DFT results

Crystal, Space group, System, Theory, Remark, ¹⁷⁷Hf Fermi contact hyperfine interaction [MHz], ¹⁷⁷Hf anisotropic hyperfine parameter b (A∥ = a + 2b) [MHz]
monoclinic HfO2, P21/c, "zirconium dopant on a hafnium site next to a magnesium dopant on a hafnium site (Zr_Hf–Mg_Hf), charge -1, spin 1/2, about C1 symmetry, nucleus: Hf with 7 O at 2.04 to 2.23 Å, 2.23 Å from the atom with the most spin", r2SCAN on HSE06 geometries, this charge is never the stable one; the isotropic part lacks core polarization, -16.0, -0.68